{"formula": "BeSe2Zn", "sg": "No. 33", "xc": "r2SCAN meta-GGA", "remark": "signs depend on the cell's orientation", "piezoelectric coefficient d15 [pC/N]": 0.0, "piezoelectric coefficient d24 [pC/N]": -0.4, "piezoelectric coefficient d31 [pC/N]": -0.1, "piezoelectric coefficient d32 [pC/N]": -0.2, "piezoelectric coefficient d33 [pC/N]": 0.9}
{"formula": "SeTe2Zn3", "sg": "No. 9", "xc": "r²SCAN+rVV10 and r²SCAN", "remark": "signs depend on the cell's orientation", "piezoelectric coefficient d11 [pC/N]": -0.4, "piezoelectric coefficient d12 [pC/N]": 0.4, "piezoelectric coefficient d13 [pC/N]": 0.0, "piezoelectric coefficient d15 [pC/N]": -0.7, "piezoelectric coefficient d24 [pC/N]": -0.3, "piezoelectric coefficient d26 [pC/N]": 0.8}
{"formula": "Hf2Ni4Sb4Ti", "sg": "No. 121", "xc": "r2SCAN meta-GGA", "remark": "signs depend on the cell's orientation", "piezoelectric coefficient d14 [pC/N]": -2.0, "piezoelectric coefficient d36 [pC/N]": -1.0}
{"formula": "Cu2CoSiS4", "sg": "I-42m", "xc": "r²SCAN and PBEsol+U", "remark": "signs depend on the cell's orientation", "piezoelectric coefficient d14 [pC/N]": 4.1, "piezoelectric coefficient d36 [pC/N]": -0.1}